Simulation summary

DFT-r2SCAN run on Hf2NiPdGe2 [P-4m2], (0 0 1) slab, no spin finished: specific surface energy = 1.78 J m-2
DFT-HSE06 run on γ-BiB3O6 [P21/c] finished: computed smallest direct gap = 4.95 eV